Simulation summary

GFN1-xTB (tight binding) predicts that C3 Ge7 Si4 (R3m) (biaxial ε_∥ = +2.4%, (0001) plane) has a density of states within about 0.4 eV of the Fermi level of 0.124 states/eV per atom. r²SCAN-L predicts that C2 Hf2 S1 Se1 Zr2 (P3m1) (5% unlike-species pairs, P3m1 ordering) has a density of states within about 0.4 eV of the Fermi level of 0.224 states/eV per atom. r²SCAN+SOC predicts that Cr1 Pt1 (P4/mmm) has a density of states within about 0.4 eV of the Fermi level of 0.918 states/eV per atom, a largest spin moment on one atom of 2.668 μB and a largest orbital moment on one atom, in size of 0.027 μB. Measurements on Cr1 Pt1 (CuAuI type, P4/mmm) find an ordered moment of 2.24 μB (for Cr, 300 K, atomically ordered). rev-vdW-DF2 predicts that Mo2 Nb1 Se8 W1 (Imm2) has a density of states within about 0.4 eV of the Fermi level of 0.309 states/eV per atom. r²SCAN gives Mo1 N2 Zn1 (P-3m1) a density of states within about 0.4 eV of the Fermi level of 0.328 states/eV per atom and an energy relative to the P63/mmc order of 319.2 meV/atom. MS-B86bl gives Ce1 Pt2 Zn3 (P6/mmm) a density of states within about 0.4 eV of the Fermi level of 1.055 states/eV per atom, a spin polarisation near the Fermi level of 51.44 % and a largest spin moment on one atom of 0.683 μB. HISS predicts that Co2 Fe1 Mn1 Pd8 (P-31m) has a density of states within about 0.4 eV of the Fermi level of 0.337 states/eV per atom, a spin polarisation near the Fermi level of -31.78 % and a largest spin moment on one atom of 4.423 μB. r²SCAN+D3(BJ) gives Sc4H11F (Cm) a density of states within about 0.4 eV of the Fermi level of 0.039 states/eV per atom. GGA-PBEsol gives ZrMn2Cd3 (P4/mmm) a density of states within about 0.4 eV of the Fermi level of 0.750 states/eV per atom and a largest spin moment on one atom of 3.615 μB. HSE gives Nb1 Pt4 S6 Se4 (P3m1) (+1.6% [11-20] uniaxial strain) a density of states within about 0.4 eV of the Fermi level of 0.133 states/eV per atom. MS-B86bl predicts that ordered Ta2.75Nb0.25Cr (Pm-3m) has a density of states within about 0.4 eV of the Fermi level of 1.208 states/eV per atom. r²SCAN predicts that Ba2Ru2O7 (Fd-3m) has a density of states within about 0.4 eV of the Fermi level of 0.838 states/eV per atom. rVV10 gives Co1 Se5 Ta1 (Cmcm) a density of states within about 0.4 eV of the Fermi level of 0.723 states/eV per atom, a shear modulus (Hill average) of 16.62 GPa, a Young's modulus (Hill average) of 44.46 GPa and a Poisson's ratio (Hill average) of 0.337. GGA-PBEsol gives Ag1 Cd2 Ce1 (Fm-3m) a density of states within about 0.4 eV of the Fermi level of 2.447 states/eV per atom, a spin polarisation near the Fermi level of 54.07 % and a largest spin moment on one atom of 0.639 μB. HISS predicts that Cr5 Ga1 V6 (Immm) has a density of states within about 0.4 eV of the Fermi level of 0.612 states/eV per atom. GGA-PBEsol gives Ba4Mg8SnBiAs6 (I-42m) a density of states within about 0.4 eV of the Fermi level of 0.469 states/eV per atom.